Calculated properties

m-HfO2(-111) fluorinated to 18.3 F per nm², ligand transfer F* + AlCl2(CH3) → Cl* + AlFCl(CH3), which hands Cl to a top Hf atom (originally bonded to 5 F and 3 O), 1.31 nm² cell by RPBE//r²SCAN+rVV10 (remark: not checked against measurements; other bonds change too; the starting site has a lower form; the surface is metastable, as it has a lower form) -> reaction energy from the separated reactants to the separated products 0.78 eV, energy of the adsorbed products relative to the separated reactants, before desorption 1.97 eV, ΔE_des of the gaseous product -1.19 eV
reaction cyclo[CCCCHCHCH]* → CCHCHCHCC* on Si/Ti-terminated C54-TiSi2(131) (axes a < b < c) by r²SCAN+rVV10//rev-vdW-DF2 (remark: not checked against measurements) -> reaction energy with each species adsorbed separately -0.22 eV
amorphous Zn2SiO4, reaction Zn-O + HCl → Zn-Cl + H-O of one molecule with one Zn-O bond, mean over 3 typical bonds by r²SCAN on r²SCAN+rVV10 geometries (remark: the same calculation in r2SCAN+rVV10 missed its lab check on reaction energies; a learned potential made the glass; the search is unsure in glasses with a metal; many such bonds gave no path; at some sites the attacked bond doesn't fully break; at some sites it includes a lasting rearrangement of the glass) -> energy of reaction from the separated gas molecule and glass, negative when energetically favored 0.70 eV
hydroxylated rutile SnO2(110), with 4.7 terminal OH and 4.7 bridging OH per nm², reaction O-H* + SiH3(NiPr2) → O-SiH3* + HNiPr2 (first ligand exchange), 1.29 nm² cell by r²SCAN+rVV10 (remark: not checked against measurements; other bonds change too; sensitive to the slab's thickness; the by-product is still bonded) -> E(adsorbed products) − E(separated reactants), before desorption -0.65 eV, energy of desorption of the gaseous product -0.04 eV
the reaction cyclo[CCCCHCHCH]* → CCHCHCHCC* on Si-terminated tetragonal WSi2(112) precovered with 14.5 Si per nm², 1.24 nm² cell by rev-vdW-DF2 (remark: not checked against measurements; the surface itself rearranges; the layer rearranges into a lower form than its reference; the layer rearranges into a higher form than its reference, and a lower one may exist; the search may have missed a lower arrangement of the layer) -> reaction energy with each species adsorbed separately 1.19 eV
glassy LaAlO3, reaction Al-O + H2S → Al-SH + H-O of one molecule with one Al-O bond, mean over 3 typical bonds by PBE0-D3(BJ) on r²SCAN+rVV10 geometries (remark: the same calculation in r2SCAN+rVV10 missed its lab check on reaction energies; a learned potential made the glass; the search is unsure in glasses with a metal; many such bonds gave no path; at some sites the attacked bond doesn't fully break; at some sites it includes a lasting rearrangement of the glass) -> energy of reaction from the separated gas molecule and glass, negative when energetically favored 1.63 eV
Ge(100)-(2×1):Cl with one Cl on each dimer atom, etch step (*Ge)2(*GeCl)GeCl + F(g) → (*Ge)2GeClF + *GeCl• (F• breaking the Ge-Ge dimer bond), 1.28 nm² cell by HSE06-D3(BJ)//r²SCAN+rVV10 (remark: not checked against measurements) -> reaction energy referenced to the separated reactants -2.79 eV, lowest reaction energy found among the sites, separated reactants to product -3.05 eV
SiH2I2* → SiHI2* + H* on a RuSi(110) slab (CsCl type, Ru/Si-terminated) with a preadsorbed Cl coverage of 7.2 nm⁻², 0.97 nm² cell by optB88-vdW//rev-vdW-DF2 (remark: not checked against measurements; the layer rearranges into a higher form than its reference, and a lower one may exist; an adsorbed state may be short-lived) -> reaction energy with each species adsorbed separately 0.16 eV
reaction Ir(C2H4)(acac)* → Ir(acac)* + C2H4* on Ir(100), acac: acetylacetonate by optB88-vdW//rev-vdW-DF2 (remark: this method puts whole depositions too far uphill) -> reaction energy with each species adsorbed separately -0.01 eV
otherwise H-passivated Si(001)-2×1 surface with non-rebonded SB steps, reaction SiCl3* + H* → SiCl2* + HCl(g) (elimination from an adsorbed fragment; the group's Cl leaves with the other site's H) at two neighbouring atoms of a step's edge (Si-SiCl3 and Si-H), 4.73 nm² cell by r²SCAN+rVV10 (remark: not checked against measurements; the path's product lies well above the lowest) -> E_rxn to fully separated products 2.91 eV, reaction energy to the adsorbed products, before desorption 2.65 eV, energy of desorption of the gaseous product 0.26 eV
SiClF(ads) → SiF(ads) + Cl(ads) on tetragonal MoSi2(110) (Mo/Si termination) by optB88-vdW//rev-vdW-DF2 (remark: not checked against measurements) -> reaction energy with each species adsorbed separately -0.21 eV
reaction iPr-amd* → CH3CH(CH3)NC(CH2)NCH(CH3)CH3* + H* on Al/Cu-terminated η2-CuAl(001) (axes b < c < a), iPr-amd: N,N'-diisopropylacetamidinate by r²SCAN+rVV10//rev-vdW-DF2 (remark: not checked against measurements) -> reaction energy with each species adsorbed separately 0.39 eV